Formula, Space group, Case, Method, Magnetization M [μ_B/atom]
ReSnSe4, "P-3m1, No. 164", -, rev-vdW-DF2, 0.15
NiFe2, "Fd-3m, No. 227", -, DFT-r2SCAN, 2.05
SnVSe4, -, two-dimensional structure, revPBE, 0.14
Ni5CoFe2, "Pmmm, No. 47", "biaxially strained by -2.4% in the (100) plane, cell otherwise fixed", WC, 1.28
CoLaBaO4, "Aea2, No. 41", -, DFT-r2SCAN, 0.00
CrSnF6, R-3, -, DFT (LDA), 0.45
NiCoB, "Ima2, No. 46", -0.5% equibiaxial strain in (001), DFT-PBE, 0.19
FeTiAs, "P-62m, No. 189", -, DFT-r2SCAN, 0.49
NiLiO2, "C2/m, No. 12", +1.5% equibiaxial strain in (100), DFT-PBEsol, 0.25
CaMnAsBi, "I4/mmm, No. 139", +3% equibiaxial strain in (001), HSE03, 0.00
V2WHfO8, "Cmmm, No. 65", ferromagnetically ordered, DFT-PBE, 0.33
B2 MnNi, "Pm-3m, No. 221", +2% equibiaxial strain in (001), DFT-PBEsol, 2.17